Calculated properties

crystal; space group; case; functional; remark; magnetization M [μB per atom]; experiment
Ni2PdAl; P4/mmm; -; OFR2; -; 0.2; -
NiCO3; R-3c; +2% uniaxial strain along [1-100], other dimensions held; SCAN; not the ground state; 0.4; -
MnNi2Ga; P4/mmm; -; DFT-r2SCAN; doubtful: it relaxed to a cell whose proportions differ from the given one's by over 8%; 1.2; MnNi2Ga (L21, Fm-3m): saturation moment per atom 1.04 μB (spontaneous magnetisation at 4.2 or 5 K)
ZnFe2O4 (zinc ferrite); I4_1/amd; -; WC; -; 0.0; -